Calculated properties

- TaP (I41md), Nb substituting for Ta, 5.56% Nb: PBEsol calculated HOMO-LUMO energy gap ΔEHL 0.000 eV
- wolframite-type MgMoO4 (P2/c), Ga substituting for Mo, 1 in 4: DD-RSH-CAM (remark: doubtful: the k-mesh, or the interpolation on it, may be too coarse) calculated HOMO-LUMO energy gap ΔEHL 0.738 eV
- HfS3 (P21/m), point defect Ni_{Hf}, 1 in 8: HSE06 calculated HOMO-LUMO energy gap ΔEHL 0.880 eV
- ZnTe (F-43m), V substituting for Zn, 12.5% V: PBEsol calculated HOMO-LUMO energy gap ΔEHL 0.000 eV
- Cu2HgSiSTe3 (Cm), point defect Sb_{Te} (site 1 of 2), 1 in 12: LDA calculated HOMO-LUMO energy gap ΔEHL 0.000 eV
- fergusonite YNbO4 (C2/c), point defect Na_{Nb}, 1 in 4: PBEsol+SOC calculated HOMO-LUMO energy gap ΔEHL 0.348 eV
- cubic BaSi2, point defect Be_{Si}, 12.5% Be: HSE06 calculated HOMO-LUMO energy gap ΔEHL 0.000 eV
- KYGeS4 (P21), point defect P_{S} (site 3 of 4), 1 in 16: HISS calculated HOMO-LUMO energy gap ΔEHL 1.850 eV, net magnetic moment of the simulation cell (spin only) 1 μ_B, highest spin magnetic moment among all atomic sites 0.394 μ_B